CaScPt2Al [I-4m2], neutral Al-on-Sc antisite, 25-atom cell, from the pure elements
functional: HSE06
remark: doubtful: it includes the strain energy of another functional's geometry
formation energy: 0.15 eV

Ni-Cu-In compound Ni$_{2}$CuIn [I-4m2, #119], point defect V$_{\mathrm{Cu}}$ (q = 0), 32-atom cell, chemical potentials of the pure elements
functional: r²SCAN+rVV10
formation energy: 0.70 eV

La-Rh-Ga compound LaRhGa$_{3}$ [I4mm, #107], point defect Rh$_{\mathrm{Ga}}$ (q = 0) (5-fold site), 25-atom cell, chemical potentials of the pure elements
functional: r²SCAN+D3(BJ)-ATM
formation energy: -0.03 eV

titanium telluride Ti$_{3}$Te$_{2}$ [I4/mmm, #139], point defect V$_{\mathrm{Te}}$ (q = 0), in the titanium-rich limit, using a cell of 45 atoms
functional: r²SCAN+rVV10
formation energy: 1.17 eV